First-principles data

## CaHF (F-43m)
RPA@r2SCAN results
energy of mixing from CaF2 and CaH2 in the Fm-3m structure: 11.29 meV/atom